DFT results

ThNI (P4/nmm) / r2SCAN+rVV10 / iodine 5p occupation number per atom: 5.3 / VBM-referenced center of mass of the occupied I 5p partial DOS: -1.89 eV
Ni3Pt4B2 (C2/m) / DFT (r2SCAN) / nickel 3d occupation number per atom: 8.8 / barycentre of the filled part of the Ni 3d band referenced to the Fermi energy: -2.03 eV / platinum 5d occupation number per atom: 8.9 / barycentre of the filled part of the Pt 5d band referenced to the Fermi energy: -3.53 eV / boron 2p occupation number per atom: 2.6 / barycentre of the filled part of the B 2p band referenced to the Fermi energy: -5.39 eV